| crystal | space group | functional | result | experiment |
|---|---|---|---|---|
| LiBiTe2O6 | Pc | DFT (r2SCAN) | density 5.94 g/cm^3; energy above the lowest-energy combination of other phases 69 meV per atom; energy of cohesion 3.84 eV atom⁻¹ | - |
| palladium(II) chloride | Immm | r2SCAN+rVV10 | density 4.28 g/cm^3; energy above the lowest-energy combination of other phases 45 meV per atom; energy of cohesion 3.02 eV atom⁻¹ | PdCl2 (phase not stated): density = 4 g/cm³ (291 K), cohesive energy = 2.83 eV per atom (heats of formation) |
| AlReTh | Imm2 | r2SCAN+rVV10 | density 12.45 g/cm^3; energy of cohesion 6.32 eV atom⁻¹; DOS(EF) 0.725 per eV per atom | - |
| KCs2SbBr6 | Fm-3m | r2SCAN+rVV10 | density 3.80 g/cm^3; energy above the lowest-energy combination of other phases 44 meV per atom; energy of cohesion 2.92 eV atom⁻¹ | - |
| TlNaO | R3m | DFT (r2SCAN) | density 6.72 g/cm^3; energy above the lowest-energy combination of other phases 15 meV per atom; energy of cohesion 3.06 eV atom⁻¹ | - |
| Zn9Mo | Cmmm | DFT (r2SCAN) | density 8.08 g/cm^3; energy above the lowest-energy combination of other phases 42 meV per atom; energy of cohesion 1.88 eV atom⁻¹; DOS(EF) 0.23 per eV per atom | - |
| ThTe2 | Immm | r2SCAN+rVV10 | density 8.43 g/cm^3; energy above the lowest-energy combination of other phases 10 meV per atom; energy of cohesion 5.20 eV atom⁻¹; DOS(EF) 0.22 per eV per atom | - |
| Al3CuAs2Se2 | P-4m2 | DFT (r2SCAN) | density 4.22 g/cm^3; energy above the lowest-energy combination of other phases 10 meV per atom; energy of cohesion 3.86 eV atom⁻¹ | - |
| Hg2Sb2HBr | R3m | r2SCAN+rVV10 | density 6.24 g/cm^3; energy above the lowest-energy combination of other phases 246 meV per atom; energy of cohesion 1.74 eV atom⁻¹ | - |
| Li2H | P-3m1 | optB86b-vdW | density 0.71 g/cm^3; energy above the lowest-energy combination of other phases 50 meV per atom; DOS(EF) 0.17 per eV per atom | - |
| cesium lead fluoride | Cm | DFT (PBEsol) | density 5.96 g/cm^3 | CsPbF3 (Pm-3m): density = 6 g/cm³ |
| Th3P4 | I-43d | DFT (r2SCAN) | density 8.35 g/cm^3; energy above the lowest-energy combination of other phases -97 meV per atom; energy of cohesion 6.11 eV atom⁻¹ | density = 8.59 g/cm³ (given as specific gravity) |
| BaTe2O6 | P312 | r2SCAN+rVV10 | density 5.43 g/cm^3; energy above the lowest-energy combination of other phases 139 meV per atom; energy of cohesion 4.32 eV atom⁻¹ | - |
| CsNaHfSe3 | Cmcm | r2SCAN+rVV10 | density 4.98 g/cm^3; energy of cohesion 4.32 eV atom⁻¹ | - |
| OsLi2Si | R-3m | DFT (r2SCAN) | density 7.32 g/cm^3; energy above the lowest-energy combination of other phases -46 meV per atom; energy of cohesion 4.29 eV atom⁻¹; DOS(EF) 0.20 per eV per atom | - |
| Sn2Tc5ReAs12 | Cmc2_1 | r2SCAN+rVV10 | density 8.78 g/cm^3; energy above the lowest-energy combination of other phases 6 meV per atom; energy of cohesion 4.50 eV atom⁻¹ | - |
| MoTi | Pm-3m | DFT (r2SCAN) | density 7.62 g/cm^3; energy above the lowest-energy combination of other phases 109 meV per atom; energy of cohesion 5.16 eV atom⁻¹; DOS(EF) 1.81 per eV per atom | - |
| NbAs2 | C2/m | DFT (r2SCAN) | density 7.38 g/cm^3; energy above the lowest-energy combination of other phases -80 meV per atom; energy of cohesion 4.67 eV atom⁻¹; DOS(EF) 0.07 per eV per atom | density = 7.41 g/cm³ (monoclinic) |
| indium telluride chloride | Pmmn | DFT (PBE) | density 4.54 g/cm^3; energy above the lowest-energy combination of other phases 126 meV per atom; energy of cohesion 2.64 eV atom⁻¹ | - |
| BiPbTeI3 | P3m1 | vdW-DF3-opt2 | density 6.44 g/cm^3; energy above the lowest-energy combination of other phases 6 meV per atom | - |
| 1T-TiS2 | P-3m1 | r2SCAN+D4 | density 3.18 g/cm^3; energy above the lowest-energy combination of other phases -28 meV per atom | density = 3.28 g/cm³ |
| ReCeN3 | Pm-3m | DFT (r2SCAN) | density 10.15 g/cm^3; energy of cohesion 6.08 eV atom⁻¹; DOS(EF) 0.623 per eV per atom | - |
| LiBa2LaPb2 | P-4m2 | DFT (PBE) | density 6.07 g/cm^3; energy above the lowest-energy combination of other phases -3 meV per atom; energy of cohesion 3.12 eV atom⁻¹; DOS(EF) 0.03 per eV per atom | - |
| AgK2AsBr6 | Fm-3m | r2SCAN+rVV10 | density 3.97 g/cm^3; energy above the lowest-energy combination of other phases 36 meV per atom; energy of cohesion 2.74 eV atom⁻¹ | - |